Computed values

Formula & Case & Method & Remark & Lowest-formation-energy charge state with the Fermi level at the valence band edge of amorphous Si$_{3}$N$_{4}$ [e] & Charge state of lowest formation energy at the conduction band minimum of amorphous Si$_{3}$N$_{4}$ [e] \\
\hline
an N dangling bond (backed by two Si) near the interface of SiO2 on Si3N4 (model 2) & 0.9 Å into the amorphous Si3N4 from interface 2 & r2SCAN & one site in one model; shallow levels aren't counted & 0.00 & -1 \\